Compound  Symmetry  Functional  Result
KZnScSeS2  Cmc21  r²SCAN  G 22 GPa; Young's modulus 55 GPa
RbHf<sub>2</sub>B<sub>6</sub>(100) slab  Pbcm  r²SCAN  surface energy 0.1 J/m²
BeBCN<sub>3</sub>  P6<sub>3</sub>/m  HSE06  enthalpy of formation -0.8 eV atom⁻¹
MnP-type VS  -  BEEF-vdW  largest atom-resolved magnetic moment 0.74 Bohr magnetons; spontaneous magnetization 0.00 T; abs(P(E<sub>F</sub>)) 0.00 %; energy by which FM order is favored over the best competing order -10 meV per magnetic atom
wolframite-type MnMoO<sub>4</sub>  -  r²SCAN+U  largest atom-resolved magnetic moment 4.11 Bohr magnetons; spontaneous magnetization 0.00 T; energy by which FM order is favored over the best competing order -6 meV per magnetic atom
ZnGeWO6  P312  r²SCAN  calculated bandgap energy 2.8 eV
PbHg<sub>10</sub>Ge<sub>4</sub>Te<sub>20</sub>  I-4  r²SCAN  total magnetic moment per atom 0.0 μ_B/atom
Nb3VO10  C2/m  r²SCAN  enthalpy of formation -2.7 eV atom⁻¹